DFT results

Calculations on the gas-phase reaction ZnH(OEt) → ZnH2 + MeCHO with transition-state theory on ωB97M(2)//PBE0-D3(BJ) (remark: not checked against measurements) yield a common logarithm of the unimolecular rate coefficient in the high-pressure limit (s⁻¹), 200 °C of -3.0, a common logarithm of the unimolecular rate coefficient in the high-pressure limit (s⁻¹), 300 °C of -0.1 and a common logarithm of the unimolecular rate coefficient in the high-pressure limit (s⁻¹), 400 °C of 1.9.